Calculated properties

HSE06 on r2SCAN geometries gives a Ga atom (neighbours O at 1.88, 1.90, 1.98, 1.98 and 2.01 Å; nearest metal Ga at 2.88 Å; 4.74 Å from the defect) at an O vacancy holding one H (charge 0; as H on metal; the missing O was bonded to 3 Ga; nearest metals Ga at 1.9 Å, Ga at 1.9 Å, Ga at 2.0 Å, Ga at 3.1 Å and Ga at 3.6 Å) in amorphous indium gallium oxide with an atomic In:Ga ratio of 1:5 (remark: not checked against measurements; a learned potential made the glass; this method's Ga and In couplings were 30 to 70% too small in two measured radicals; the isotropic part lacks core polarization; this form is never the stable one in HSE06) an a_iso for ⁶⁹Ga of 38.3 MHz, a principal hyperfine parameter Aii(⁶⁹Ga), smallest by absolute value of 37.2 MHz, a ⁶⁹Ga hyperfine coupling Ayy (intermediate-magnitude principal value) of 37.2 MHz and a principal ⁶⁹Ga HFCC (largest in magnitude) of 40.5 MHz.

HSE06 on r2SCAN geometries predicts that a Ga atom (neighbours O at 1.82, 1.84 and 1.87 Å; nearest metal Zn at 2.89 Å; 1.75 Å from the defect) with the most spin in its sphere at an O vacancy holding one H (charge 0; as H on metal; the missing O was bonded to 1 Ga and 2 Zn; nearest metals Ga at 1.7 Å, Zn at 1.8 Å, Zn at 1.8 Å, In at 3.1 Å and Zn at 3.5 Å) in reduced-density amorphous InGaZnO4 (ρ = 5.24 g cm⁻³) (remark: not checked against measurements; a learned potential made the glass; it may ionize in a larger cell; this method's Ga and In couplings were 30 to 70% too small in two measured radicals; the isotropic part lacks core polarization; this form is never the stable one in HSE06) has an a_iso for ⁶⁹Ga of 1183 MHz, a principal hyperfine parameter Aii(⁶⁹Ga), smallest by absolute value of 1127 MHz, a ⁶⁹Ga hyperfine coupling Ayy (intermediate-magnitude principal value) of 1129 MHz and a principal ⁶⁹Ga HFCC (largest in magnitude) of 1294 MHz.

HSE06 on r2SCAN geometries gives a Ga atom (neighbours O at 1.79, 1.85, 1.88 and 1.90 Å; nearest metal Zn at 3.05 Å; 7.38 Å from the defect) at an O vacancy holding one H (charge 0; as H on metal; the missing O was bonded to 2 Ga and 2 Zn; nearest metals Zn at 1.7 Å, Ga at 2.1 Å, Zn at 2.4 Å, Ga at 2.5 Å and Ga at 3.5 Å) in amorphous gallium zinc oxide with an atomic Ga:Zn ratio of 2:1 (remark: not checked against measurements; a learned potential made the glass; this method's Ga and In couplings were 30 to 70% too small in two measured radicals; the isotropic part lacks core polarization; this form is never the stable one in HSE06) an a_iso for ⁶⁹Ga of 91.0 MHz, a principal hyperfine parameter Aii(⁶⁹Ga), smallest by absolute value of 87.0 MHz, a ⁶⁹Ga hyperfine coupling Ayy (intermediate-magnitude principal value) of 88.0 MHz and a principal ⁶⁹Ga HFCC (largest in magnitude) of 98.0 MHz.

HSE06 on r2SCAN geometries gives a Ga atom (neighbours O at 1.87, 1.89, 1.94, 1.98 and 2.17 Å; nearest metal Ga at 2.83 Å; 1.9 Å from the defect) at an O vacancy (charge +1; the missing O was bonded to 3 Ga; nearest metals Ga at 1.8 Å, Ga at 1.9 Å, Ga at 2.2 Å, Ga at 3.4 Å and Ga at 3.5 Å) in Ga2O3 in the amorphous phase (remark: not checked against measurements; a learned potential made the glass; this method's Ga and In couplings were 30 to 70% too small in two measured radicals; the isotropic part lacks core polarization; this form is never the stable one in HSE06) an a_iso for ⁶⁹Ga of 170 MHz, a principal hyperfine parameter Aii(⁶⁹Ga), smallest by absolute value of 156 MHz, a ⁶⁹Ga hyperfine coupling Ayy (intermediate-magnitude principal value) of 157 MHz and a principal ⁶⁹Ga HFCC (largest in magnitude) of 199 MHz.

r2SCAN meta-GGA predicts that a Ga atom (neighbours O at 1.85, 1.87, 1.87 and 1.91 Å; H at 2.02 Å; nearest metal Ga at 3.07 Å; 2.02 Å from the defect) at interstitial H (charge 0; as H on metal; nearest metals Ga at 2.0 Å, Ga at 2.4 Å, Ga at 2.9 Å, Ga at 3.0 Å and Ga at 3.0 Å) in amorphous gallium zinc oxide with an atomic Ga:Zn ratio of 5:1 (remark: a learned potential made the glass; this method's Ga and In couplings were 30 to 70% too small in two measured radicals; the isotropic part lacks core polarization; this form is never the stable one in HSE06) has an a_iso for ⁶⁹Ga of -59.7 MHz, a principal hyperfine parameter Aii(⁶⁹Ga), smallest by absolute value of -34.2 MHz, a ⁶⁹Ga hyperfine coupling Ayy (intermediate-magnitude principal value) of -71.0 MHz and a principal ⁶⁹Ga HFCC (largest in magnitude) of -73.7 MHz.

LAK on r2SCAN geometries predicts that a Ga atom (neighbours O at 1.90, 1.93, 1.97, 2.00 and 2.13 Å; H at 1.78 Å; nearest metal Ga at 2.75 Å; 1.78 Å from the defect) at interstitial H (charge 0; as H on metal; nearest metals Ga at 1.8 Å, Ga at 2.5 Å, Zn at 2.7 Å, Zn at 3.1 Å and Zn at 3.3 Å) in a-In–Ga–Zn–O with cation ratio In:Ga:Zn = 1:3:6 (remark: a learned potential made the glass; the isotropic part lacks core polarization; this form is never the stable one in HSE06) has an a_iso for ⁶⁹Ga of -291 MHz, a principal hyperfine parameter Aii(⁶⁹Ga), smallest by absolute value of -261 MHz, a ⁶⁹Ga hyperfine coupling Ayy (intermediate-magnitude principal value) of -303 MHz and a principal ⁶⁹Ga HFCC (largest in magnitude) of -308 MHz.

LAK on r2SCAN geometries predicts that a Ga atom (neighbours O at 1.81, 1.87 and 1.92 Å; nearest metal Zn at 2.79 Å; 2.84 Å from the defect) with the most spin in its sphere at an O vacancy holding one H (charge 0; as H on metal; the missing O was bonded to 2 Ga and 1 Zn; nearest metals Zn at 1.8 Å, Ga at 1.9 Å, Zn at 2.5 Å, Ga at 2.8 Å and Ga at 3.3 Å) in amorphous gallium zinc oxide with an atomic Ga:Zn ratio of 1:1 (remark: not checked against measurements; a learned potential made the glass; the isotropic part lacks core polarization; this form is never the stable one in HSE06) has an a_iso for ⁶⁹Ga of 2760 MHz, a principal hyperfine parameter Aii(⁶⁹Ga), smallest by absolute value of 2679 MHz, a ⁶⁹Ga hyperfine coupling Ayy (intermediate-magnitude principal value) of 2681 MHz and a principal ⁶⁹Ga HFCC (largest in magnitude) of 2918 MHz.

r2SCAN meta-GGA predicts that a Ga atom (neighbours O at 1.85, 1.86 and 1.87 Å; nearest metal Zn at 2.90 Å; 1.76 Å from the defect) with the most spin in its sphere at an O vacancy holding one H (charge 0; as H on metal; the missing O was bonded to 1 Ga and 2 Zn; nearest metals Ga at 1.8 Å, Zn at 1.9 Å, Zn at 2.1 Å, Zn at 3.2 Å and Zn at 3.2 Å) in amorphous In-Ga-Zn oxide (In:Ga:Zn = 1:1:4) (remark: not checked against measurements; a learned potential made the glass; this method's Ga and In couplings were 30 to 70% too small in two measured radicals; the isotropic part lacks core polarization; this form is never the stable one in HSE06) has an a_iso for ⁶⁹Ga of 1911 MHz, a principal hyperfine parameter Aii(⁶⁹Ga), smallest by absolute value of 1839 MHz, a ⁶⁹Ga hyperfine coupling Ayy (intermediate-magnitude principal value) of 1842 MHz and a principal ⁶⁹Ga HFCC (largest in magnitude) of 2053 MHz.

LAK on r2SCAN geometries predicts that a Ga atom (neighbours O at 1.86, 1.86, 1.89 and 1.98 Å; nearest metal Ga at 2.98 Å; 2.1 Å from the defect) at an O vacancy (charge +1; the missing O was bonded to 1 In and 2 Ga; nearest metals In at 2.1 Å, Ga at 2.1 Å, Ga at 2.8 Å, Ga at 3.2 Å and Ga at 3.3 Å) in a-In–Ga–Zn–O with cation ratio In:Ga:Zn = 1:3:2 (remark: not checked against measurements; a learned potential made the glass; it may ionize in a larger cell; the isotropic part lacks core polarization; this form is never the stable one in HSE06) has an a_iso for ⁶⁹Ga of 185 MHz, a principal hyperfine parameter Aii(⁶⁹Ga), smallest by absolute value of 174 MHz, a ⁶⁹Ga hyperfine coupling Ayy (intermediate-magnitude principal value) of 174 MHz and a principal ⁶⁹Ga HFCC (largest in magnitude) of 206 MHz.

HSE06 on r2SCAN geometries predicts that a Ga atom (neighbours O at 1.80, 1.85 and 1.87 Å; nearest metal Zn at 2.78 Å; 1.67 Å from the defect) with the most spin in its sphere at an O vacancy (charge +1; the missing O was bonded to 2 In and 1 Ga; nearest metals Ga at 1.7 Å, In at 2.2 Å, In at 2.4 Å, Ga at 3.2 Å and Zn at 3.4 Å) in a-In–Ga–Zn–O with cation ratio In:Ga:Zn = 3:1:2 (remark: not checked against measurements; a learned potential made the glass; it may ionize in a larger cell; this method's Ga and In couplings were 30 to 70% too small in two measured radicals; the isotropic part lacks core polarization; this form is never the stable one in HSE06) has an a_iso for ⁶⁹Ga of 1227 MHz, a principal hyperfine parameter Aii(⁶⁹Ga), smallest by absolute value of 1165 MHz, a ⁶⁹Ga hyperfine coupling Ayy (intermediate-magnitude principal value) of 1169 MHz and a principal ⁶⁹Ga HFCC (largest in magnitude) of 1346 MHz.

r2SCAN meta-GGA gives the metal with the most spin at an O vacancy (charge +1) in amorphous Ga-Zn oxide (Ga:Zn = 1:2) (remark: not checked against measurements; a learned potential made the glass; this method's Ga and In couplings were 30 to 70% too small in two measured radicals; the isotropic part lacks core polarization; such forms are almost never the stable ones; some sites may ionize in a larger cell) an isotropic ⁶⁹Ga hyperfine coupling (mean over 18 sites where that is Ga) of 1701 MHz, an isotropic ⁶⁹Ga hyperfine coupling (lowest of 18 sites where that is Ga) of 816 MHz, an isotropic ⁶⁹Ga hyperfine coupling (highest of 18 sites where that is Ga) of 3578 MHz, a scatter (1σ) of the isotropic ⁶⁹Ga hyperfine coupling (over 18 sites where that is Ga) of 643 MHz, an isotropic ⁶⁹Ga hyperfine coupling (mean over the 13 sites where it's bonded to 3 O) of 1661 MHz and an isotropic ⁶⁹Ga hyperfine coupling (mean over the 5 sites where it's bonded to 4 O) of 1804 MHz.

HSE06 on r2SCAN geometries gives a Ga atom (neighbours O at 1.84, 1.86, 1.86 and 1.87 Å; nearest metal Zn at 3.00 Å; 4.69 Å from the defect) at an O vacancy (charge +1; the missing O was bonded to 1 Ga and 2 Zn; nearest metals Zn at 1.5 Å, Zn at 1.8 Å, Ga at 2.9 Å, Zn at 3.0 Å and Zn at 3.5 Å) in amorphous gallium zinc oxide with an atomic Ga:Zn ratio of 1:5 (remark: not checked against measurements; a learned potential made the glass; it may ionize in a larger cell; this method's Ga and In couplings were 30 to 70% too small in two measured radicals; the isotropic part lacks core polarization; this form is never the stable one in HSE06) an a_iso for ⁶⁹Ga of 169 MHz, a principal hyperfine parameter Aii(⁶⁹Ga), smallest by absolute value of 162 MHz, a ⁶⁹Ga hyperfine coupling Ayy (intermediate-magnitude principal value) of 163 MHz and a principal ⁶⁹Ga HFCC (largest in magnitude) of 182 MHz.